First-principles data

1. hafnon (hafnium silicate), Zr_Hf defect: r²SCAN (remark: this charge state isn't settled) nearest-neighbour Zr–O distance, charge state +1 2.11 Å, Δr(Zr) from the lattice site, q = +1 0.05 Å
2. cubic strontium titanate (space group Pm3̄m, no. 221), Zr_Ti defect: r²SCAN (remark: this charge state isn't settled) nearest-neighbour Zr–O distance, charge state +1 2.04 Å, Δr(Zr) from the lattice site, q = +1 0.03 Å
3. Zr on W's site beside O on Se's site in free-standing monolayer 2H-WSe2: HSE06 (remark: such sites, shapes and spins missed their lab check) nearest-neighbour Zr–O distance in charge state +1 2.08 Å, Zr Bader charge, charge state +1 1.95 e, nearest-neighbour O–W distance in charge state +1 2.05 Å, O Bader charge, charge state +1 -1.21 e, nearest-neighbour Zr–O distance in charge state 0 2.09 Å, Zr Bader charge, charge state 0 1.93 e
4. alpha-tin monoxide (space group P4/nmm, no. 129), Zr_Sn defect: HSE06 (remark: this charge state isn't settled) nearest-neighbour Zr–O distance, charge state +2 2.03 Å, Δr(Zr) from the lattice site, q = +2 0.16 Å, nearest-neighbour Zr–O distance, charge state +1 2.05 Å, Δr(Zr) from the lattice site, q = +1 0.23 Å
5. rhombohedral YOF (space group R-3m), Zr on Y's site: HSE06 nearest-neighbour Zr–O distance, charge state -2 2.19 Å, Δr(Zr) from the lattice site, q = -2 0.33 Å, nearest-neighbour Zr–O distance, charge state -3 2.08 Å, Δr(Zr) from the lattice site, q = -3 0.32 Å
6. disilicon dinitride oxide (space group Cmc2₁, no. 36), Zr_Si defect: r²SCAN nearest-neighbour Zr–O distance, charge state +1 1.99 Å, Δr(Zr) from the lattice site, q = +1 0.29 Å, nearest-neighbour Zr–O distance, charge state 0 1.94 Å, Δr(Zr) from the lattice site, q = 0 0.23 Å, nearest-neighbour Zr–O distance, charge state -2 1.96 Å, Δr(Zr) from the lattice site, q = -2 0.57 Å
7. rutile germanium dioxide (space group P4₂/mnm, no. 136), Zr_Ge defect: DD-RSH-CAM nearest-neighbour Zr–O distance, charge state +1 1.92 Å, Δr(Zr) from the lattice site, q = +1 0.29 Å, nearest-neighbour Zr–O distance, charge state 0 2.03 Å, Δr(Zr) from the lattice site, q = 0 0.01 Å
8. magnesium oxide (space group Fm3̄m, no. 225), Zr_Mg defect: DD-RSH-CAM nearest-neighbour Zr–O distance, charge state -1 2.30 Å, Δr(Zr) from the lattice site, q = -1 0.00 Å
9. ferroelectric lithium niobate, Zr_Nb defect: HSE06 nearest-neighbour Zr–O distance, charge state +3 1.93 Å, Δr(Zr) from the lattice site, q = +3 0.35 Å, nearest-neighbour Zr–O distance, charge state -1 2.00 Å, Δr(Zr) from the lattice site, q = -1 0.03 Å
10. tetragonal BaTiO3 (space group P4mm), Zr on Ti's site: r²SCAN (remark: the perfect host is probably unstable at 0 K; this charge state isn't settled) nearest-neighbour Zr–O distance, charge state +1 2.04 Å, Δr(Zr) from the lattice site, q = +1 0.07 Å
11. A-type lanthanum oxide, Zr_La defect: DD-RSH-CAM (remark: this charge state isn't settled) nearest-neighbour Zr–O distance, charge state +1 2.02 Å, Δr(Zr) from the lattice site, q = +1 0.25 Å, nearest-neighbour Zr–O distance, charge state -1 2.04 Å, Δr(Zr) from the lattice site, q = -1 0.52 Å
12. tetragonal lead titanate (space group P4mm, no. 99), Zr_Ti defect: HSE06 nearest-neighbour Zr–O distance, charge state 0 1.92 Å, Δr(Zr) from the lattice site, q = 0 0.01 Å